Simulation summary

PtGe3SSe3 (Cm) by GGA-PBEsol -> mean distance from the Pt site to its 6 nearest neighbours 2.580 Å
SrPtAl2 (P21/m) by r2SCAN meta-GGA -> mean distance from the Pt site to its 6 nearest neighbours 2.562 Å
CdSr2PtO5 (Immm) by r2SCAN meta-GGA (remark: doubtful) -> mean distance from the Pt site to its 6 nearest neighbours 1.995 Å